Simulation summary

MnPbCl6 (R-3)
functional: r2SCAN+U
volume: 26 Å³ per atom

Rh2Fe6N (P4mm)
functional: r²SCAN
volume: 12 Å³ per atom

CaCo4B (P6/mmm)
functional: r²SCAN
volume: 13 Å³ per atom

MgO2 (Pa-3)
functional: PBE0
volume: 9 Å³ per atom

Ga3NiLi2 (P-3m1)
functional: r²SCAN
volume: 13 Å³ per atom

RbBi2F7 (P-1)
functional: GGA-PBE
volume: 20 Å³ per atom

V2MgF6 (P2)
functional: GGA-PBE
volume: 12 Å³ per atom

CrLi2N2 (Ibam)
functional: r²SCAN
volume: 10 Å³ per atom